DFT results

Formula	Symmetry	Case	Functional	Remark	Result
Pt2PdCu3	P4/mmm	-	MACE-MPA-0 (machine-learned potential)	-	wavenumber of the lowest-lying optical phonon at the Brillouin zone centre (negative if imaginary) 65.69 cm⁻¹
TiPt4	Imma	-	PBEsol	-	heat of formation -0.66 eV/atom
Pb2SnS2Se	P-3m1	(11-20) surface, 8.4 Å film	PBEsol	-	VBM depth below vacuum 4.42 eV
Ru3Ga	P63/mmc	-	PBEsol	doubtful: the average over energy may be far from the value at the Fermi level itself, and can even change the other way	electronic DOS in a window of about ±0.4 eV centered on the Fermi energy 1.296 states/eV per atom
hexagonal Mg3Y3Ir2Au	P-62m	-	MACE-MPA-0 (machine-learned potential)	-	compression modulus 85 GPa
Ag8Zn2Ga	C2/m	-	PET-OMat-S (machine-learned potential)	without LO-TO splitting	highest-frequency Γ mode without LO–TO splitting 151 cm⁻¹
hexagonal Ti4ZnInO2	P-6m2	neutral zinc antisite on the titanium site (site 2 of 2), 32-atom simulation cell	PBEsol	-	electronic DOS in a window of about ±0.4 eV centered on the Fermi energy 0.614 states/eV per atom
monoclinic CdSbO2F	P2_1/m	-	HSE06+D3	-	volume 15.6 Å3/atom